Simulation summary

compound, space group, theory, net spin moment [μ_B/atom]
trigonal CsSnCl₃, P-3m1, PBE, 0.00
rhombohedral LiMnAlF₆, R3, PBE, 0.00
beta-BaCu₄S₃, -, PBE, 0.00
rhombohedral IrO₃, R-3c, r²SCAN, 0.00
tetragonal La₂Cr₂O₃Se₂, I4/mmm, r²SCAN, 0.00
corundum-type Cr₂O₃, -, r2SCAN+rVV10, 0.00
triclinic Th(SeO₃)F₂, P-1, r2SCAN+rVV10, 0.00
hexagonal HfBe₃B₂, P6/mmm, PBE, 0.00